Simulation summary

According to HSEsol, indium monoantimonide has a theoretical width of the largest electronic gap close to E_F of 0.521 eV and a theoretical energy separation between the highest filled and lowest empty states of 0.521 eV. In experiments on it, the band gap is 0.17 eV (zincblende, 300 K).
At the PET-MAD-S 1.6 (machine-learned potential) level, Y4Lu4C3N (C2/m) shows a bulk modulus K of 58 GPa.
At the PBEsol+DMFT level, indium substituting for vanadium (6-fold site) in ordered MoVS₀.₅Te₃.₅ (P3m1) (site fraction 1/6) shows a largest persistent d-electron local moment in the paramagnet of 1.474 μB and a largest instantaneous d-shell moment m_inst of 2.327 μB.
According to r2SCAN+SOC, AuCu₅ (P6̄2m) (remark: doubtful: it includes the strain energy of another functional's geometry) has a formation enthalpy of -0.01 eV/atom.